Computed values

BaSr₂ZnTe₄ (P2/m) by DFT-PBEsol -> hole effective mass (harmonic mean over directions) 0.260 m_e
OI-hafnium dioxide, shear strain of +4.5% between the [001] and [010] directions by DFT-PBEsol -> hole effective mass (harmonic mean over directions) 2.141 m_e, total energy per atom referenced to zero strain 9.412 meV atom⁻¹, τ 6.082 GPa
BaCuTeF (P4/nmm), keeping the BaCuSeF lattice by DFT (LDA) -> hole effective mass (harmonic mean over directions) 0.399 m_e
C₁₀H₆Te₂ (P1̄) by r2SCAN+D3(BJ) -> hole effective mass (harmonic mean over directions) 1.768 m_e
γ-TeO2 (P212121), +2% uniaxial strain along [001], other dimensions held by rVV10 (remark: doubtful: it relaxed to a cell whose proportions differ from the given one's by over 8%) -> hole effective mass (harmonic mean over directions) 3.038 m_e, total energy per atom referenced to zero strain 1.256 meV atom⁻¹, σ_uniaxial (tensile > 0) 1.216 GPa
Pb₃ZnS₄ (Pmm2) by DFT-r2SCAN -> hole effective mass (harmonic mean over directions) 0.323 m_e
C₃S₈ (P1̄), external pressure of 1 GPa by DFT-r2SCAN -> hole effective mass (harmonic mean over directions) 1.159 m_e
CaC₂ (calcium acetylide) (I4/mmm), +4.5% equibiaxial strain in (001), other strain components zero by AM05 -> hole effective mass (harmonic mean over directions) 2.107 m_e, total energy per atom referenced to zero strain 20.19 meV atom⁻¹, average in-plane stress (σxx + σyy)/2 (tensile > 0) 4.267 GPa
CaY₂ZrO₆ (R3), shear strain of +2.25% between the [0001] and [112̄0] directions by DFT-PBEsol (remark: doubtful) -> hole effective mass (harmonic mean over directions) 2.725 m_e
YZnPS (R3̄m) by r2SCAN+D3(BJ) -> hole effective mass (harmonic mean over directions) 0.404 m_e
Ba₂Al₃GaSe₈ (Pm) by optB86b-vdW -> hole effective mass (harmonic mean over directions) 0.839 m_e
SrTaH7 (P21/m), at 3 GPa by DFT-r2SCAN -> hole effective mass (harmonic mean over directions) 1.098 m_e